First-principles data

Crystal & Symmetry & Case & Functional & Remark & Energy relative to the ferromagnetic start [meV per Cr atom] \\
\hline
Hf3Cr2In3 & Immm, No. 71 & ferromagnetic (001) planes stacked antiferromagnetically & r²SCAN & doubtful: it includes the strain energy of another functional's geometry & 47.96 \\